Formula; Space group; Case; Functional; Farthest excursion of the struck atom (after a recoil of 6.91 eV) [Å]; Farthest excursion of the struck atom (after a recoil of 8.29 eV) [Å]; Farthest excursion of the struck atom (after a recoil of 9.95 eV) [Å]; Farthest excursion of the struck atom (after a recoil of 11.9 eV) [Å]; Farthest excursion of the struck atom (after a recoil of 14.3 eV) [Å]; Farthest excursion of the struck atom (after a recoil of 15.7 eV) [Å]
cubic indium phosphide (InP); F-43m, no. 216; lattice In atom given an initial recoil energy, 144-atom simulation box at 0 K, 4 bonded P neighbours, knock-on along [-1 -0.72 0.65] at 11° to the direction towards one of them, P atom 2.5 Å forward along the recoil axis and 0.5 Å off it; r2SCAN molecular dynamics; 1.72; 1.99; 2.35; 2.93; 3.39; 3.56